ordered In0.4Al0.6Sb(11-20) surface [R3m], 8.9 Å slab by DFT-LDA → EA 4.2 eV
indium(I) chloride(001) surface [Cmcm], 13.4 Å slab by rSCAN → ionization energy 5.2 eV
ScNbCo2Sb2 [R3m], (11-20) surface, 8.3 Å film by DFT (PBE) (remark: doubtful: it includes the strain energy of another functional's geometry) → surface energy σ 1.6 J m⁻²
Ca8BiSb3O2 [Amm2] by rSCAN (remark: doubtful: it includes the strain energy of another functional's geometry) → E_form -1.8 eV atom⁻¹
Sn4C3Ge [R3m], (11-20) surface, 9.4 Å film by r2SCAN meta-GGA → calculated band gap 0.0 eV
In2CO [R3m], neutral O interstitial, 28-atom cell by DFT (PBE) → largest displacement of a host atom 0.549 Å
SnGeSe4, sheet by DFT (PBE) → lattice constant a 3.747 Å, unit-cell parameter b 6.503 Å, vertical distance between the top and bottom atoms 3.140 Å
HfSiC2 [P3m1], In replacing Si (In_Si) (site 3 of 3), 1 out of 9 by MS2 (remark: doubtful) → net spin magnetic moment per cell 0.906 μ_B
Zn3InAlO6 [R3m], neutral O interstitial, 33-atom cell, from the pure elements by PBE+D3(BJ) (remark: doubtful: it includes the strain energy of another functional's geometry) → defect formation enthalpy ΔHf 2.0 eV
enargite-type copper thiophosphate, neutral missing Cu atom (V_Cu) (site 1 of 2), pure-element reservoirs, 32-atom supercell by PET-OMat-S (machine-learned potential) → defect formation enthalpy ΔHf 0.2 eV
Ti3SnS8 [P-3m1] by PBE+D3(BJ) → D(E) averaged from about 0.4 eV below to about 0.4 eV above EF 0.194 states/eV per atom
InGa2AlO6 [Cm], neutral missing O atom (V_O) (next to 2 Al), simulation box of 30 atoms by DFT (PBEsol) → calculated maximum gap around the Fermi energy 1.966 eV, calculated HOMO-LUMO gap 1.966 eV